Calculated properties

| formula | symmetry | theory | result |
|---|---|---|---|
| K₂LiO₄P | #12 | DFT-r2SCAN | nearest neighbours (P–O) 1.54 Å; nearest neighbours (Li–O) 1.93 Å; nearest neighbours (K–O) 2.67 Å |
| AlGe₄Y₄ | #12 | DFT-r2SCAN | nearest neighbours (Ge–Ge) 2.64 Å; nearest neighbours (Al–Ge) 2.69 Å; nearest neighbours (Y–Ge) 2.92 Å |
| C17H14O7 | P-1 | r2SCAN+rVV10 | nearest neighbours (H–O) 0.98 Å; nearest neighbours (C–H) 1.08 Å; nearest neighbours (C–O) 1.27 Å; nearest neighbours (C–C) 1.37 Å |
| Ni₃Sn₅Y₂ | #36 | DFT-r2SCAN | nearest neighbours (Ni–Sn) 2.53 Å; nearest neighbours (Y–Ni) 2.76 Å; nearest neighbours (Y–Sn) 3.11 Å |